| Compound | Space group | System | Method | Remark | Cell volume per atom [Å³/atom] |
|---|---|---|---|---|---|
| Li$_3$BrICl | Cc | +1.5% biaxial strain in the (100) plane | PBEsol | - | 25.5 |
| Sr$_2$MnSnO$_6$ | I4/m | - | PBEsol | - | 12.0 |
| YPt$_5$Al$_2$ | I4/mmm | - | HSE06 | - | 15.7 |
| K$_2$InLiTeSe | I2$_1$2$_1$2$_1$ | - | Hartree-Fock | doubtful: it relaxed to a cell whose proportions differ from the given one's by over 8% | 37.9 |
| La$_2$InCd | P4/mmm | - | TM | - | 29.6 |
| ordered AuIn$_{0.5}$Ga$_{0.5}$Te$_2$ | I-42m | - | PET-OMat-S (machine-learned potential) | - | 32.9 |
| Sc$_6$Ga$_2$C | Fm-3m | - | LDA | - | 18.1 |
| NaZnSeH | R-3m | +1.5% biaxial strain in the (11-20) plane | PBEsol | - | 18.4 |
| Ti$_2$VPd$_3$Ge$_3$ | Amm2 | - | r²SCAN+SOC | not the ground state; doubtful | 15.2 |
| FeBiTe | P2$_1$/c | - | LDA+U | - | 20.8 |
| ordered HfPtZn$_{0.25}$Hg$_{0.75}$ | P-1 | - | MACE-MPA-0 (machine-learned potential) | doubtful: it relaxed to a cell whose proportions differ from the given one's by over 8% | 18.9 |
| Ga$_4$BAs$_5$ | R3m | +1% uniaxial strain along [11-20] | PBE0 | - | 21.1 |
| PtAl$_4$Ga | P4/mmm | - | r²SCAN+rVV10 | - | 17.5 |
| ordered In$_{0.4}$Ga$_{0.4}$Al$_{0.2}$N | Imm2 | - | PBEsol | - | 12.7 |
| Al$_3$P$_2$As | P3m1 | -0.75% uniaxial strain along [1-100] | PBEsol | - | 21.2 |
| La$_5$C | R-3m | - | PBEsol | - | 30.4 |
| SrCaMgPAs | Cmc2$_1$ | at 0.5 GPa | MACE-MPA-0 (machine-learned potential) | - | 25.5 |
| ordered Sn$_{0.4}$Ge$_{0.6}$S$_{0.2}$Se$_{0.8}$ | R3m | - | r²SCAN | doubtful: it relaxed to a cell whose proportions differ from the given one's by over 8% | 25.0 |
| ordered Ga$_{0.5}$Al$_{0.5}$Sb | P2/m | - | PBEsol | - | 29.4 |
| Li$_3$ClI$_2$ | Imm2 | +0.75% biaxial strain in the (001) plane | r²SCAN | - | 28.4 |
| ErPdSb | F-43m | - | r²SCAN | - | 23.4 |
| MoCr$_5$ | C2/m | - | PET-OMat-S (machine-learned potential) | - | 12.3 |
| Y2ScInN4 | P4/mmm | - | r²SCAN | - | 13.5 |
| CaLaIn$_4$ | Imm2 | - | r²SCAN | - | 27.9 |